The (11-20) facet of Al3 Cu1 Pt1 (No. 156) (t_film = 6.3 Å) was studied in DFT (PBEsol), where its density of states within about 0.2 eV of the Fermi level equals 0.335 states/eV per atom.

The (10-10) surface of Mn2Ge (P63/mmc) (14.2 Å film) was studied in DFT (PBEsol), where its density of states within about 0.2 eV of the Fermi level equals 1.005 states/eV per atom, its spin polarisation near the Fermi level equals -18.45 % and its largest spin moment on one atom equals 3.425 μB.

Ag8Cu (P-1) was studied in optB88-vdW, where its density of states within about 0.2 eV of the Fermi level equals 0.247 states/eV per atom.

Within r2SCAN meta-GGA, the (0001) facet of Al4 Cu2 Fe1 (No. 166) (t_film = 19.7 Å) is found to have a density of states within about 0.2 eV of the Fermi level of 0.340 states/eV per atom, a spin polarisation near the Fermi level of 18.79 % and a largest spin moment on one atom of 1.402 μB.